r²SCAN predicts that the (110) face of Al2 Au7 Mg1 (I4/mmm) (4.3 Å film) has a computed band gap of 0.0 eV. GGA-PBEsol predicts that the (100) face of Ca1 In2 Pd4 (I4/mcm) (7.9 Å film) has a computed band gap of 0.0 eV. WC gives ordered OsSi₀.₅Ge₀.₅ (P2₁) a computed band gap of 0.3 eV. vdW-DF3-opt1 predicts that a (110) film of Ba3Ca (about 14 Å thick) has a computed band gap of 0.0 eV. HSE gives a (001) film of Bi1 Br1 Mn1 Se2 (about 13 Å thick, with In for the outermost Bi) a computed band gap of 0.0 eV. HSE03 predicts that a (100) film of Ge1 Mn2 Si1 Y1 (about 8 Å thick, with Re for the outermost Mn) has a computed band gap of 0.0 eV. mBEEF gives the (112̄0) face of Ag2 Ba1 (P6/mmm) (9.6 Å film) a computed band gap of 0.0 eV. r²SCAN+D4 predicts that the (112̄0) face of O1 Sr1 Te1 Zn1 (P6₃mc) (4.2 Å film) has a computed band gap of 3.1 eV. DD-RSH-CAM gives K2SiAsP (Ima2) a computed band gap of 2.1 eV. HSE gives the (101̄0) face of Pb3 S4 Sn1 (R3̄m) (3.6 Å film) a computed band gap of 1.3 eV. DFT-LDA gives Al1 B1 Ga1 Sb3 (Imm2) (remark: doubtful: the gap is so narrow that the bands may be crossed or inverted) a computed band gap of 0.0 eV. GW (G0W0@r²SCAN) gives a sheet of strontium iodide (SrI₂) (R3̄m) (1 layer) a computed band gap of 7.4 eV. PBEsol+D3 gives B1 Cd2 Cl2 Cs1 O3 (R32) a computed band gap of 2.7 eV. r²SCAN50 gives ordered Mg₀.₂Hg₀.₈S₀.₄Se₀.₆ (Imm2) a computed band gap of 2.8 eV. revTPSS gives the (001) face of pyrite-type GeN₂ (7.0 Å film) a computed band gap of 1.2 eV. OFR2 predicts that As1 C2 Cr4 Ge1 (P6̄m2) has a computed band gap of 0.0 eV.